Crystal & Space group & Case & Functional & DOS near E$_F$ (about ±0.2 eV) [states/eV per atom] \\
\hline
WNb$_2$C$_3$ & #164 & at 7.5 gigapascals & DFT (r2SCAN) & 0.386 \\